According to DFT-PBEsol, bulk diffusion of Au in Cu (remark: the same calculation in r2SCAN missed its lab check) has an excess energy of Au on a substitutional site over the most favorable Au configuration there of 0.00 eV and a relative energy of the substitutional Au–vacancy pair on Cu sites, referenced to the most stable Au state there of 1.10 eV. According to RPBE, Au diffusion along the coincidence-site-lattice interface between Cu(111) and N-terminated WC-structured TaN(0001) (4:3 supercell match, relative rotation 30°, with the strain (-0.6% and -0.6%) applied to TaN) (remark: the same calculation in r2SCAN missed its lab check; an idealized interface) has an excess energy of Au on a substitutional site over the most favorable Au configuration there of 0.00 eV and a relative energy of the substitutional Au–vacancy pair on Cu sites, referenced to the most stable Au state there of 0.11 eV. At the DFT (r2SCAN) level, bulk diffusion of Au in Rh (remark: this method missed its lab check) shows an excess energy of Au on a substitutional site over the most favorable Au configuration there of 0.00 eV and a relative energy of the substitutional Au–vacancy pair on Rh sites, referenced to the most stable Au state there of 1.56 eV.